Simulation summary

r²SCAN gives Ti<sub>2</sub>AlB<sub>2</sub> (R-3m) a net magnetic moment μ of 0.00 Bohr magnetons per atom. Boltzmann equation in PET-MAD (on a structure that the potential relaxed and DFT didn't) gives CdSiP<sub>2</sub>O<sub>8</sub> (C2/m) (temperature: 300) a MLIP-BTE mean free path Λ<sub>50</sub> at 50% thermal conductivity accumulation at 300 K of 3.8 nm. r²SCAN+rVV10 gives Ac2O2Te (Amm2) a DOS effective mass of electrons m<sub>de</sub> of 2.70 m0, a smallest principal value of the conduction-band effective mass tensor of 0.73 m0, a m*<sub>e</sub> along the heaviest axis of 3.74 m0, a CB to CB+1 separation ΔE at the CBM k-point of 0.88 eV, a DOS effective mass m<sub>d</sub>* for holes of 2.50 m0 and a lowest hole effective mass in any crystal direction of 0.25 m0. r²SCAN gives Ac<sub>3</sub>O<sub>4</sub>Br (Cm) a total (electronic + ionic) dielectric constant of 16.8. r²SCAN+rVV10 predicts that Li<sub>2</sub>GeTe<sub>2</sub> (Cm) (spin-restricted) has a mean atomic volume of 24.6 Å³ per atom. GGA-PBEsol gives Tl<sub>2</sub>PdTe<sub>3</sub> (P-3m1) a formation enthalpy of -0.25 eV per atom. DFT-LDA predicts that NaAlSnS<sub>4</sub> (I-4) has a net magnetic moment μ of 0.00 Bohr magnetons per atom. r²SCAN with spin-orbit coupling gives MgHgSe2 (P-4m2) a r²SCAN band gap including spin–orbit coupling of 0.97 eV.